Simulation summary

| Compound | Space group | Method | Volume of the MLFF-optimized structure without DFT optimization [Å3/atom] | MLFF formation energy E_form of the MLFF-optimised structure without DFT re-optimisation [eV atom⁻¹] | ML-potential decomposition energy (negative if stable, structure relaxed by the potential and not by DFT) [meV/atom] | experiment |
|---|---|---|---|---|---|---|
| CdAsO2Cl | P21, no. 4 | a learned potential, on a structure that the potential relaxed and DFT didn't | 16.75 | -1.390 | 0.0 | - |
| Au2NiZr3 | Cmcm, no. 63 | a learned potential, on a structure that the potential relaxed and DFT didn't | 18.77 | -0.492 | 32 | - |
| In2Cr3O8 | C2/m | a learned potential, on a structure that the potential relaxed and DFT didn't | 11.83 | -1.955 | 136 | - |
| AuLuSe2 | R-3m, no. 166 | a learned potential, on a structure that the potential relaxed and DFT didn't | 28.10 | -1.210 | 127 | - |
| Ca3Sm2Tc3O12 | P-1 | a learned potential, on a structure that the potential relaxed and DFT didn't | 12.30 | -2.653 | 36 | - |
| CuInCr2Se4 | I-4 | a learned potential, on a structure that the potential relaxed and DFT didn't | 23.71 | -0.423 | 195 | - |
| Pb4Y5 | I4/m, no. 87 | a learned potential, on a structure that the potential relaxed and DFT didn't | 34.54 | -0.419 | 319 | Pb4Y5 (Pnma): formation enthalpy = -542.3 kJ/mol (direct isoperibol calorimetry) |
| Ni6P4O17 | P-1, no. 2 | a learned potential, on a structure that the potential relaxed and DFT didn't | 11.25 | -1.864 | 106 | - |
| Mn2MgBa3O6 | C2, no. 5 | a learned potential, on a structure that the potential relaxed and DFT didn't | 17.23 | -2.632 | 33 | - |
| Hg2CuCsSe3 | P42/mmc, no. 131 | a learned potential, on a structure that the potential relaxed and DFT didn't | 28.04 | -0.541 | 41 | - |
| Ga4Fe2Li3 | P-3m1, no. 164 | a learned potential, on a structure that the potential relaxed and DFT didn't | 13.56 | -0.155 | 121 | - |
| Ni3Co2La | P6/mmm, no. 191 | a learned potential, on a structure that the potential relaxed and DFT didn't | 14.27 | -0.116 | 88 | - |
| Mn2Mg5N8 | P-4, no. 81 | a learned potential, on a structure that the potential relaxed and DFT didn't | 12.81 | -0.227 | 436 | - |
| Zr2NiSi2 | P4/mbm | a learned potential, on a structure that the potential relaxed and DFT didn't | 15.92 | -0.824 | 121 | - |
| Na2BeC2O6 | P-1 | a learned potential, on a structure that the potential relaxed and DFT didn't | 11.22 | -2.010 | 49 | - |
| ReNiBiO6 | P-1, no. 2 | a learned potential, on a structure that the potential relaxed and DFT didn't | 14.94 | -1.377 | 65 | - |